{"compound": "Pt9Pd2Zn", "space_group": "P4/mmm", "system": "neutral Zn vacancy, 48-atom cell, from the pure elements", "method": "DFT (PBEsol)", "defect formation energy [eV]": 2.33}
{"compound": "Ba2SiO4", "space_group": "P21/m", "system": "(010) surface, 8.5 Å film", "method": "HSE06 hybrid DFT", "E_vac − E_CBM [eV]": 1.58}
{"compound": "VMnFeGa", "space_group": "F4̄3m", "system": "Mg_Mn, 1 in 8", "method": "DFT (PBEsol)", "mean density of states in a window of roughly ±0.4 eV centred on EF [states/eV per atom]": 0.728, "degree of spin polarisation around EF [%]": -48.12, "M_tot per cell [μ_B]": 5.886, "maximum site-projected spin moment [μ_B]": 1.728}
{"compound": "Ti₂MnRh₂AuAl₂", "space_group": "P4̄m2", "method": "r²SCAN+rVV10", "atomic volume [Å³ per atom]": 14.0}
{"compound": "Pt₂NiAgAl₆", "space_group": "P3m1", "system": "(112̄0) face, 6.3 Å film", "method": "HSE06 hybrid DFT", "mean density of states in a window of roughly ±0.2 eV centred on EF [states/eV per atom]": 0.326}
{"compound": "Co₃Ga", "space_group": "Fm3̄m", "system": "Ni_Co (next to 8 Co), 1 in 24", "method": "r2SCAN meta-GGA", "mean density of states in a window of roughly ±0.4 eV centred on EF [states/eV per atom]": 0.854, "degree of spin polarisation around EF [%]": -63.40, "M_tot per cell [μ_B]": 38.09, "maximum site-projected spin moment [μ_B]": 2.106}
{"compound": "RuO₃", "space_group": "P6₃22", "method": "HSE06 hybrid DFT", "mean density of states in a window of roughly ±0.2 eV centred on EF [states/eV per atom]": 0.266}
{"compound": "U₂O₂Te", "space_group": "I4/mmm", "system": "(101) face, 7.4 Å film", "method": "DFT (PBEsol)", "remark": "doubtful", "mean density of states in a window of roughly ±0.2 eV centred on EF [states/eV per atom]": 2.092, "degree of spin polarisation around EF [%]": 96.84}
{"compound": "Ti₄ZnN₂", "space_group": "Cmcm", "system": "V_Ti× (14-fold site), 42-atom cell", "method": "r2SCAN meta-GGA", "mean density of states in a window of roughly ±0.4 eV centred on EF [states/eV per atom]": 0.494}
{"compound": "BaCa₂Mg₉", "space_group": "C2/m", "system": "Sn_Mg (site 2 of 3), 1 in 27", "method": "r2SCAN meta-GGA", "substitutional energy [eV]": -0.87}
{"compound": "ordered TaSe₄I₀.₅Cl₀.₅", "space_group": "P1", "method": "DFT-LDA", "mean density of states in a window of roughly ±0.4 eV centred on EF [states/eV per atom]": 0.479}
{"compound": "Au₄Si", "space_group": "C222₁", "system": "(001) face, 3.9 Å film", "method": "r2SCAN meta-GGA", "mean density of states in a window of roughly ±0.2 eV centred on EF [states/eV per atom]": 0.274}
{"compound": "Ti5Ge3", "space_group": "P-31m", "system": "Sn substituting for Ge, 1 in 18", "method": "r2SCAN meta-GGA", "cell parameter a [Å]": 7.573, "unit-cell parameter c [Å]": 5.211, "avg. dopant–NN distance (11 neighbors) [Å]": 2.832, "change in average atomic volume [%]": 1.050}
{"compound": "ilmenite-type MgSiO₃", "system": "Cd_Si, 1 in 8", "method": "r2SCAN meta-GGA", "M_tot per cell [μ_B]": 2, "maximum site-projected spin moment [μ_B]": 0.248}
{"compound": "Mo₃Al₂C", "space_group": "P4₁32", "system": "W_Mo, 1 in 12", "method": "HSE06 hybrid DFT", "remark": "doubtful: the cell isn't fully relaxed", "substitutional energy [eV]": 0.18}
{"compound": "ordered Hf₀.₅Zr₀.₅Se₁.₅Te₀.₅", "space_group": "C2/m", "system": "Zr_Hf×, 36-atom cell, from the pure elements", "method": "DFT (PBEsol)", "remark": "doubtful: it includes the strain energy of another functional's geometry", "defect formation energy [eV]": -0.03}